According to HSE06, the (V_N–P_Si) defect complex in β-trisilicon tetranitride (charge -1, spin 1/2, on the N site with 3 Si at a mean 1.74 Å, about C1 symmetry, nucleus: P with 3 N at 1.74 to 1.78 Å, part of the defect and with the most spin) (remark: this charge is never the stable one) has a Voronoi spin population of the atom of 0.223 electrons, a spin-up minus spin-down s occupation in the atom's PAW sphere of -0.006 electrons, a PAW-sphere p spin population of the atom of 0.055 electrons and an atomic d spin population ρ_d (PAW sphere) of 0.045 electrons.
At the transition-state theory on rev-vdW-DF2//r²SCAN+rVV10 level, the reaction Hf(NMe2)4 → Hf(NMe2)3* + NMe2* (Hf(NMe2)4 = tetrakis(dimethylamido)hafnium) on clean (001) surface of C54-TiSi2 (at a gas pressure of 10 Pa, in a 1.57 nm² simulation cell) (remark: this method missed its lab check on sticking probabilities; the slab has a lower form) shows an Arrhenius E_a of the reaction from the adsorbed state at 250 °C of 0.59 eV, a lg(k/s⁻¹) for the reaction starting from the adsorbed state, 250 °C of 7.0, a log10 k_r (reverse reaction, k_r in s⁻¹) at 250 °C of 4.4 and a log10(forward TOF / s⁻¹) at 250 °C, without the back reaction of 4.1.
At the LAK on r²SCAN geometries level, the 4H polytype of SiC (P6₃mc) with gallium substituted for 2.78% of its carbon atoms (1.3×10²¹ dopants per cm³) (uncharged dopants in a regular array, each on a hexagonal site next to 4 silicon atoms, r2SCAN lattice as before doping, 3m symmetry at the dopant, SOC ignored) (remark: not checked against measurements; another form is close in energy, and other methods may prefer it; the valence band edge is ill-defined) shows a computed mean energy of the majority-spin Ga p level in the gap (above the valence band edge) of 0.74 eV, a computed bottom of the majority-spin Ga p level in the gap (above the valence band edge) of 0.14 eV, a computed top of the majority-spin Ga p level in the gap (above the valence band edge) of 1.28 eV, an occupation of the majority-spin Ga-p level between the VBM and CBM of 100 % and a share on Ga of the majority-spin Ga p level in the gap of 31 %.
At the HSE06-D3//r²SCAN+rVV10 level, Si2H6 on fluorinated α-Al2O3(0001) with 15.3 bridging F/nm² (molecularly adsorbed at 0.73 per nm²) (remark: not checked against measurements) shows an adsorption energy E_ads (negative = exothermic) of -0.34 eV.
According to ωB97M-V/SMD//B3LYP-D4 with 12 explicit outer waters, the aqueous species CuF2(H2O)2⁻ (tetrahedral shape, 2S + 1 = 1) has a combined IAO charge of all outer-sphere H2O molecules of -0.30 e.
At the B2GP-PLYP-D3(BJ)//ωB97X-D3(BJ) level, the gas-phase dissociation WCpH → WH + Cp (remark: not checked against measurements) shows a bond dissociation energy D_0 of 4.46 eV.
According to r²SCAN on r²SCAN+rVV10 geometries, a C atom (in C3H6O; bonded to 3 H and C; C-C 1.51 Å) of reacted acetone (inserted into a surface Si-O bond) on amorphous SiO2 with 4.1 OH per nm² (coverage 0.69 per nm²) (remark: one small patch, and a learned potential made the glass; the surface is metastable, as it has a lower form; other products may be lower) has a ground-state QTAIM charge of C of 0.07 e, a q_Bader(C) with the core hole (hole charge included) of -1.11 e and an extra electrons in the adsorbate's Bader volumes with the core hole relative to the ground state (overestimate of charge transfer) of 0.17.
According to r²SCAN+rVV10 on rescaled rev-vdW-DF2 geometries, Sb in place of one Si atom 4.5 Å below the Si-terminated CoSi2(111) surface (remark: the same calculation in rev-vdW-DF2 missed its lab check on pure metals; the thin clean slab is slightly more stable with its upper planes slid) has a substitution energy E_sub with SbH3 gas minus 3/2 H2 as the Sb reservoir and solid Si as the Si reservoir of 0.39 eV and a ΔE_seg (this site minus the equivalent site at 6.1 Å depth) of 0.02 eV.
At the PBEsol level, hexagonal HfNiAl in P-62m (geometry optimized at the r²SCAN level) shows an average Fermi velocity of 4.01 ×10⁵ m/s.
At the LDA level, LaScO3 with the perovskite structure (film orientation: (001), biaxial strain: +1%, SG: P21/m, axes: pseudocubic, a ≤ b) (remark: the same calculation in r2SCAN+rVV10 missed its lab check; r2SCAN+rVV10 missed a lab check of how strain shifts anatase's soft mode) shows a soft TO mode frequency for E ∥ a of 156 cm^-1, a soft-mode frequency along the b axis of 134 cm^-1, a frequency of the c-polarised soft phonon of 156 cm^-1, a soft-mode share of the a-axis lattice permittivity of 0.34, a relative contribution of the soft mode to the lattice dielectric constant along b of 0.60 and a fraction of the c-axis ionic permittivity due to the soft mode of 0.26.
At the ωB97X-D3(BJ) level, the gas-phase abstraction Si(CH3)3(N(CH3)2) + OH → Si(CH3)3(N(CH2)(CH3)) + H2O shows an O-H distance (new bond, second product) of 0.96 Å, a Mayer bond order between the newly bonded O and H atoms in the second product of 1.00 and a Hirshfeld charge on O in the second product of -0.33 e.
At the r²SCAN+rVV10 level, polar orthorhombic (Pca21) HfO2 with Ca on 3.12% of the cation sites and compensating vacancies on 1.56% of the O sites ((111) film at +2% biaxial strain, one quasi-random Hf31CaO63 cell, uniform polarization reversal with oxygen crossing the cation planes, through Pbcm) shows a volume per cation at the transition state of 33.47 Å³ and a computed band gap (at the transition state) of 4.0 eV.
At the r2SCAN level, an O atom (neighbours Ga at 1.88 Å (which has 4 O), Ga at 1.89 Å (4 O), Ga at 2.09 Å (4 O); 2.35 Å from the defect) at an O vacancy holding one H (charge 0; as H on metal; the missing O was bonded to 3 Ga; nearest metals Ga at 1.8 Å, Ga at 1.8 Å, Ga at 2.5 Å, Ga at 3.1 Å and Ga at 3.4 Å) in a-Ga2O3 (remark: a learned potential made the glass; this form is never the stable one in HSE06) shows a s-like net spin within the atom's PAW radius of 0.009 electrons and an atomic p spin population (PAW sphere) of 0.049 electrons.
According to LAK, hexagonal BaCuBi in P63/mmc (geometry optimized at the r²SCAN level) (remark: without dispersion, so weakly bound layers or chains may lie too far apart; its Fermi surface is small, so slight doping could change this greatly; it has a gap, or nearly one, in some functional, so may be no metal) has an average Fermi velocity of 3.14 ×10⁵ m/s.
At the rev-vdW-DF2 level, S monovacancy in a freestanding 1T-phase PtS2 monolayer (remark: such values missed their lab check) shows a double acceptor level (-1/-2) above E_v of 2.61 eV, a double acceptor level (-1/-2) below E_c of -0.85 eV and a charge-state transition energy E(-1/-2) on the absolute vacuum scale of -3.95 eV.
At the scalar-relativistic CCSD(T) level, a free pair of neutral gallium and barium atoms (lowest state found, referenced to the free atoms) (remark: not checked against measurements) shows a potential energy of interaction with the atoms 0.4 Å apart of 4808.7 eV, a potential energy of interaction with the atoms 0.45 Å apart of 3375.3 eV, a potential energy of interaction with the atoms 0.5 Å apart of 2438.6 eV, a potential energy of interaction with the atoms 0.6 Å apart of 1371.9 eV, a potential energy of interaction with the atoms 0.7 Å apart of 817.1 eV and a potential energy of interaction with the atoms 0.8 Å apart of 493.4 eV.
At the binary-encounter-Bethe (BEB) theory on Hartree-Fock orbitals with an ωB97M-V threshold level, gaseous HfF(NH2) (name: amidofluorohafnium) (remark: not checked against measurements; Hartree-Fock's electronic state may differ from DFT's; the spin-orbit correction may lower a closed shell slightly too much) shows a maximum total electron ionization cross section σ_max of 8.26 Å² and an electron ionization (EI) cross-section peak energy of 70 eV.
At the r²SCAN on HSE06 geometries level, Al on Zr's site in monoclinic ZrO2 in P21/c (charge 0, spin 1/2, about C1 symmetry, nucleus: O with 1 Al at 1.86 Å and 2 Zr at 2.04 to 2.16 Å, 2.68 Å from the atom with the most spin) (remark: a lower, rearranged state exists) shows a C_Q(¹⁷O) of -0.78 MHz and a Voronoi spin population of the atom of 0.048 electrons.
At the r²SCAN + spin-orbit coupling + Boltzmann transport with a constant mean free path level, orthorhombic Ni2GeP in Pbcm (r2SCAN-optimized geometry, lattice parameters a > b > c) (remark: not checked against measurements) shows a transverse orbital magnetoresistance Δρ/ρ at Bλ = 100 T nm (averaged over three axes) of 5.5 %, a transverse orbital magnetoresistance Δρ/ρ at Bλ = 1000 T nm (averaged over three axes) of 90 %, an orbital LMR at B × MFP = 100 T nm (mean of three axes) of 2.4 % and an orbital LMR at B × MFP = 1000 T nm (mean of three axes) of 28 %.
According to HSE06 on r²SCAN geometries, an O atom (bonded to 2 In, 1 Ga and 1 Zn at 2.04 to 2.25 Å) in amorphous In-Ga-Zn oxide (In:Ga:Zn = 3:1:2) (defect-free, quenched sample 7) (remark: such values missed their lab check; a learned potential made the glass) has a ¹⁷O quadrupolar coupling constant C_Q of 4.42 MHz.
At the r²SCAN + spin-orbit coupling level, hexagonal NbRh3 in P63/mmc (remark: not checked against measurements) shows a G/A (ballistic) across (0001) of 0.791 ×10¹⁵ S/m², a G/A (ballistic) across (10-10) of 0.734 ×10¹⁵ S/m², a G/A (ballistic) across (11-20) of 0.729 ×10¹⁵ S/m², a G/A (ballistic) across (10-11) of 0.847 ×10¹⁵ S/m² and a ballistic conductance per area, mean over all planes of 0.802 ×10¹⁵ S/m².
At the r2SCAN level, an O atom (neighbours Ga at 1.85 Å (which has 5 O), Zn at 2.10 Å (4 O), Zn at 2.10 Å (4 O), In at 2.17 Å (6 O); 2.37 Å from the defect) at interstitial H (charge -1; as H on metal; nearest metals In at 1.8 Å, Zn at 1.9 Å, Zn at 1.9 Å, Zn at 2.3 Å and Ga at 3.2 Å) in amorphous mixed oxide of indium, gallium and zinc in the atomic proportions 2:1:1 (remark: not checked against measurements; a learned potential made the glass; usually not the lowest form at this charge; without the cell's charged background, about 0.2 eV higher per unit of positive charge; with the core hole its sign may differ) shows an initial-state contribution to the O 1s binding energy shift from the average over O atoms in the defect-free film of -0.13 eV and a defect-induced initial-state shift in the O 1s binding energy of the same atom of -0.57 eV.
According to LAK on r²SCAN geometries, an In atom (bonded to 6 O; to 5 O without the defect; 2.61 Å from the defect) at interstitial H (charge -1; as a hydroxyl; nearest metals Ga at 2.4 Å, In at 2.6 Å, Ga at 2.7 Å, Zn at 2.8 Å and In at 3.3 Å) in a-InGaZnO4 (remark: such values missed their lab check, which had only other elements; a learned potential made the glass; it may ionize in a larger cell; metals trap two of the electrons, and in HSE06 such forms are almost never as stable as charge +1) has a QCC C_Q for In-115 of -178 MHz.
According to r²SCAN+rVV10, Nb on free-standing graphene with a 21.8° tilt GB (5-7 defects) (remark: not checked against measurements) has a trans-sheet penetration energy barrier measured from the as-landed position of 4.25 eV.
At the PBE0-D3(BJ)//ωB97X-D3(BJ) level, the gas-phase dissociative ionization e⁻ + InMeBr2 → InMeBr⁺ + Br + 2 e⁻ (remark: not checked against measurements) shows a thermodynamic energy threshold E_thr at 0 K of 10.22 eV.
At the LAK ΔSCF on r²SCAN geometries level, an O atom (bonded to 3 Al at 1.78 to 1.88 Å; 5.2 Å into the amorphous Al2O3 from the electrode's outer plane) in a stack of amorphous Al2O3 between W(110) electrodes (remark: atoms' shifts narrowly missed their lab check; one small model of the interface; the stack has a lower, rebuilt form; the shift's zero is unsure by a few tenths of an eV) shows an O 1s core-electron binding energy shift (ΔCEBE), zeroed at the mean for amorphous Al2O3 lying 3 to 5.5 Å from the metal of 0.67 eV.
According to rev-vdW-DF2, Hf monovacancy in a freestanding 1T-phase HfSe2 monolayer has a thermodynamically stable charge state with the Fermi level at mid-gap of 0.00 e.
At the PBEsol on HSE06 geometries level, C_i in 4H-carborundum in P63mc (4H polytype, charge 0, spin 1, about Cs symmetry, nucleus: Si with 4 C at 1.85 to 1.89 Å, 5.33 Å from the atom with the most spin, mean of 4 alike) (remark: the isotropic part lacks core polarization) shows a Si-29 contact hyperfine constant of -17.0 MHz and an anisotropic HF interaction constant b for ²⁹Si (defined by A∥ = a + 2b) of -0.96 MHz.
According to r2SCAN, an O atom (bonded to 1 Ga and 2 Zn; 3.79 Å from the defect) at interstitial H (charge -1; as a hydroxyl; nearest metals Zn at 2.4 Å, Zn at 2.5 Å, Ga at 2.5 Å, Ga at 2.8 Å and In at 3.2 Å) in amorphous mixed oxide of indium, gallium and zinc in the atomic proportions 1:1:4 (remark: not checked against measurements; a learned potential made the glass; it may ionize in a larger cell; metals trap two of the electrons, and in HSE06 such forms are almost never as stable as charge +1; includes a lasting rearrangement of the glass; without the cell's charged background, about 0.2 eV higher per unit of positive charge; with the core hole its sign may differ) has an initial-state contribution to the O 1s binding energy shift from the average over O atoms in the defect-free film of -0.87 eV and a defect-induced initial-state shift in the O 1s binding energy of the same atom of -0.57 eV.
According to LAK on r²SCAN geometries, an In atom (bonded to 6 O; 3.77 Å from the defect) at an O vacancy holding one H (charge -1; as H on metal; the missing O was bonded to 2 In, 1 Ga and 1 Zn; nearest metals Zn at 1.8 Å, In at 1.8 Å, Zn at 2.5 Å, In at 2.7 Å and In at 3.5 Å) in amorphous mixed oxide of indium, gallium and zinc in the atomic proportions 4:1:1 (remark: such values missed their lab check, which had only other elements; a learned potential made the glass; it may ionize in a larger cell; metals trap two of the electrons, and in HSE06 such forms are almost never as stable as charge +1) has a QCC C_Q for In-115 of -165 MHz.
According to HISS, Cd_Si in zincblende SiGe in F-43m (atomically ordered alloy, net magnetization 2 μB/cell (q = 0), 1 μB/cell (q = -1)) (remark: the spin is unsure; this method missed its lab check) has an acceptor level (0/-1) above E_v of 0.39 eV and an acceptor level (0/-1) below E_c of 0.96 eV.
According to r²SCAN on r²SCAN+rVV10 geometries, an S atom (bonded to H and C, and to 2 Co of the surface) of intact adsorbed EtSH on adsorbate-free Co(0001) (surface coverage 1.19 nm⁻²) (remark: at best metastable, as a reacted form is lower) has a ground-state QTAIM charge of S of -0.09 e, a q_Bader(S) with the core hole (hole charge included) of -0.26 e and an extra electrons in the adsorbate's Bader volumes with the core hole relative to the ground state (overestimate of charge transfer) of 0.76.